Simulation summary

Compound & Space group & System & Functional & Result \\
\hline
LiAlSi$_2$O$_6$ & C2/c, No. 15 & (11$\bar{1}$) facet, outermost layer Li, subsurface O & r2SCAN & outward displacement of the outermost Li atoms relative to the slab centre -0.12 Å \\
TiTa$_3$O$_6$ & R$\bar{3}$, No. 148 & (21$\bar{3}$4) facet, outermost layer TiTa$_3$O$_6$, subsurface TiTa$_3$O$_6$ & r2SCAN+U & outward displacement of the outermost Ti atoms relative to the slab centre -0.25 Å \\
rhenium oxytetrafluoride & C2/c, No. 15 & (20$\bar{1}$) facet, outermost layer F, subsurface OF & r2SCAN+rVV10 & outward displacement of the outermost F atoms relative to the slab centre -0.76 Å \\
MnFeAl$_2$ & I4/mmm, No. 139 & (112) facet, outermost layer MnFeAl$_2$, subsurface MnFeAl$_2$ & r2SCAN & outward displacement of the outermost Fe atoms relative to the slab centre -0.16 Å; outward displacement of the outermost Mn atoms relative to the slab centre 0.04 Å; outward displacement of the outermost Al atoms relative to the slab centre 0.13 Å \\
titanium phosphide & P6$_3$/mmc, No. 194 & (10$\bar{1}$1) facet, outermost layer half a layer of P, subsurface P and Ti & r2SCAN & outward displacement of the outermost P atoms relative to the slab centre 0.05 Å \\
epsilon-bismuth oxide & - & (110) facet, outermost layer BiO, subsurface BiO and 2 O & r2SCAN & outward displacement of the outermost O atoms relative to the slab centre -0.01 Å; outward displacement of the outermost Bi atoms relative to the slab centre -0.04 Å \\
SrNi$_2$Sn$_2$ & P4/nmm, No. 129 & (100) facet, outermost layer SrNi$_2$Sn$_2$, subsurface SrNi$_2$Sn$_2$ & r2SCAN & outward displacement of the outermost Sr atoms relative to the slab centre 0.00 Å; outward displacement of the outermost Sn atoms relative to the slab centre 0.14 Å \\
Ca$_3$Mg$_2$Cu$_2$As$_4$ & P$\bar{3}$m1, No. 164 & (10$\bar{1}$1) facet, outermost layer As, subsurface Ca & r2SCAN & outward displacement of the outermost As atoms relative to the slab centre -0.24 Å \\
potassium hexabromoselenate & P4/mnc, No. 128 & (201) facet, outermost layer half a layer of Br, subsurface half a layer of Br, half a layer of K$_2$Br$_2$, half a layer of Br, Se, half a layer of Br and K$_2$Br$_2$ & r2SCAN+rVV10 & outward displacement of the outermost Br atoms relative to the slab centre -0.10 Å \\
Zr$_5$ZnSb$_3$ & P6$_3$/mcm, No. 193 & (10$\bar{1}$0) facet, outermost layer Sb, subsurface Zr & r2SCAN & outward displacement of the outermost Sb atoms relative to the slab centre 0.10 Å \\